{"compound": "Y3PdCd2", "space_group": "P4/mmm", "method": "HSE06 hybrid DFT", "bulk modulus B [GPa]": 66}
{"compound": "Au3VTe4", "space_group": "P-43m", "method": "rev-vdW-DF2", "bulk modulus B [GPa]": 27}
{"compound": "YScAg", "space_group": "I4mm", "method": "SevenNet-l3i5 (machine-learned potential)", "bulk modulus B [GPa]": 43}
{"compound": "PdTiHf", "space_group": "P4/nmm", "method": "HSE06 hybrid DFT", "bulk modulus B [GPa]": 147}
{"compound": "HgCuNaGeSSe3", "space_group": "P1", "method": "SevenNet-0 (machine-learned potential)", "bulk modulus B [GPa]": 36}
{"compound": "ZnNiY2", "space_group": "Fm-3m", "method": "PET-OMat-S (machine-learned potential)", "bulk modulus B [GPa]": 73}
{"compound": "ZnAuAgSiSe4", "space_group": "I-4", "method": "HISS+SOC", "bulk modulus B [GPa]": 64}
{"compound": "ordered Hf0.5Zr0.5Cu2", "space_group": "F-43m", "method": "MACE-MPA-0 (machine-learned potential)", "bulk modulus B [GPa]": 119}
{"compound": "Sc2GaN3", "space_group": "P-3m1", "method": "PET-OMAD-S (machine-learned potential)", "bulk modulus B [GPa]": 206}
{"compound": "AlLiGe", "space_group": "F-43m", "method": "DFT-LDA", "bulk modulus B [GPa]": 64}
{"compound": "Al4Cu4W3Cr", "space_group": "I4mm", "method": "DFT (PBEsol)", "bulk modulus B [GPa]": 177}
{"compound": "SnIr3V2", "space_group": "P4/mmm", "method": "HSE06 hybrid DFT", "remark": "doubtful: the cell is unstable against strain in DFT", "bulk modulus B [GPa]": 263}
{"compound": "Ti2Pb", "space_group": "Cmcm", "method": "DFT (PBEsol)", "bulk modulus B [GPa]": 112}
{"compound": "AuK5Cl4", "space_group": "C2/m", "method": "PET-OMAD-S (machine-learned potential)", "bulk modulus B [GPa]": 15}
{"compound": "CaZnPtGe2", "space_group": "I-4m2", "method": "PET-OMAD-S (machine-learned potential)", "remark": "doubtful: the cell is unstable against strain in DFT", "bulk modulus B [GPa]": 90}
{"compound": "InSc6N7", "space_group": "I4/mmm", "method": "PET-OMAD-S (machine-learned potential)", "bulk modulus B [GPa]": 195}
{"compound": "Cd2HgAsI3", "space_group": "Pm", "method": "PET-OMAD-S (machine-learned potential)", "bulk modulus B [GPa]": 15}
{"compound": "ZnIrTaMg", "space_group": "F-43m", "method": "HSE06 hybrid DFT", "bulk modulus B [GPa]": 179}
{"compound": "AgYS2", "space_group": "C2", "method": "PET-OMAD-S (machine-learned potential)", "bulk modulus B [GPa]": 70}
{"compound": "La4Ba3Se9", "space_group": "R3", "method": "SevenNet-l3i5 (machine-learned potential)", "bulk modulus B [GPa]": 39}
{"compound": "V3Ta2MoC3", "space_group": "P3m1", "method": "PET-OMat-S (machine-learned potential)", "bulk modulus B [GPa]": 228}
{"compound": "ordered Sn0.5Ge2.5Pb", "space_group": "Cmm2", "method": "PET-OMAD-S (machine-learned potential)", "bulk modulus B [GPa]": 48}
{"compound": "MoTi2C2Si", "space_group": "P63mc", "method": "DFT (PBEsol)", "bulk modulus B [GPa]": 225}
{"compound": "NbNiIrPt", "space_group": "Pmmm", "method": "HSE06 hybrid DFT", "bulk modulus B [GPa]": 285}
{"compound": "Cu2BaSiSe2Te2", "space_group": "C2", "method": "DFT (PBEsol)", "bulk modulus B [GPa]": 34}
{"compound": "Ti4AgInN2", "space_group": "P-6m2", "method": "DFT (PBEsol)", "bulk modulus B [GPa]": 152}
{"compound": "Al2ZnSc3", "space_group": "P4/mmm", "method": "HSEsol", "bulk modulus B [GPa]": 86}
{"compound": "ZnSbInS4", "space_group": "Imma", "method": "DFT (PBEsol)", "bulk modulus B [GPa]": 71}
{"compound": "Li3PSe4", "space_group": "Pmn21", "method": "PET-MAD-S 1.6 (machine-learned potential)", "bulk modulus B [GPa]": 28}
{"compound": "VHfN2", "space_group": "I41/amd", "method": "SevenNet-0 (machine-learned potential)", "remark": "not the ground state", "bulk modulus B [GPa]": 278}
{"compound": "Al4Ti2Sc", "space_group": "I4/mmm", "method": "HSE06 hybrid DFT", "bulk modulus B [GPa]": 107}
{"compound": "NbRh3Cd2", "space_group": "P4/mmm", "method": "DFT (PBEsol)", "bulk modulus B [GPa]": 177}